Simulation summary

CuBi in Pmma
functional: r²SCAN+rVV10
colour parameter L*: 80
color coordinate a*: 2
b* coordinate in CIELAB colour space: -1
metric chroma C*_ab: 2

Ta2NbPt3 in Pmma
functional: r²SCAN
shear modulus of elasticity: 125 GPa
Young's modulus: 323 GPa
Poisson ratio: 0.29
crystal density: 17.8 g/cc
bulk modulus −V(∂P/∂V): 260 GPa
elastic anisotropy index Aᵁ: 0.34

C18H20N4O4 in P1
functional: r²SCAN+rVV10
formation energy: -0.2 eV/atom

Sc2NbRu5B2 in P4/mbm
functional: r²SCAN
volume per atom: 14 Å^3/atom

HfZrSb in I4/mmm
functional: r²SCAN
Hf 5d PDOS at E_F (states/eV/Hf atom): 0.70
Zr 4d PDOS at E_F (states/eV/Zr atom): 0.82
Sb 5s PDOS at E_F (states/eV/Sb atom): 0.008
Sb 5p PDOS at E_F (states/eV/Sb atom): 0.087

La2IrAl3 in R-3m
functional: r²SCAN
real part of the dielectric constant at a wavelength of 633 nm: -6.0
dielectric loss factor ε″ at 633 nm wavelength: 23

SrZnSn in P63/mmc
functional: r²SCAN
DOS at E_F with SOC: 0.13 per eV per atom

KLiPuS3 in Cmcm
functional: r²SCAN
DOS effective mass m_d* of the conduction band: 9.1 mₑ
N_c at room temperature: 6.9e+20 cm⁻³
splitting between the lowest CB and the next like-spin CB: 0.00 eV
ΔE from CBM to opposite-spin CBM: 1.17 eV
effective mass of a hole (m*_h): 1.6 mₑ
density-of-states mass m_d* for holes: 3.0 mₑ